According to r2SCAN+rVV10, RP Sr2TiO4 ((001) film at +1% biaxial strain, space group I4/mmm) (remark: not checked against measurements) has an ECN of Ti of 6, a maximum displacement of titanium atoms from their ideal sites of 0.00 Å and a maximum displacement of oxygen atoms from their ideal sites of 0.04 Å.

According to r2SCAN+rVV10, RP Ca3Ti2O7 ((001) film at 0% biaxial strain, space group Cmc21) (remark: not checked against measurements) has an ECN of Ti of 6, a maximum displacement of titanium atoms from their ideal sites of 0.09 Å and a maximum displacement of oxygen atoms from their ideal sites of 0.44 Å.